DFT results

| crystal | case | theory | remark | charge state stable throughout the band gap of amorphous InGaZn4O7 [e] |
|---|---|---|---|---|
| Mg-on-Zn substitutional defect near the amorphous Al2O3/amorphous InGaZn4O7 heterointerface | at a depth of 2.4 Å in amorphous InGaZn4O7 from interface 1 | hybrid DFT (HSE06) | one site in one model; shallow levels aren't counted | 0.00 |
| O-deficient site (V_O) with added F close to the a-HfO2/a-InGaZn4O7 interface | at a depth of 0.9 Å in amorphous InGaZn4O7 from interface 2 | DFT (r2SCAN) | one site in one model; shallow levels aren't counted | 1 |